compound  symmetry  system  functional  result
SrZnAs2O7  P21/c  (10-4) surface  DFT (r2SCAN)  ionization energy 7.5 eV
Cu$_{3}$Pb intermetallic  Pmmn  (001) face  DFT (r2SCAN)  adsorption energy of F by r2SCAN 0.008 eV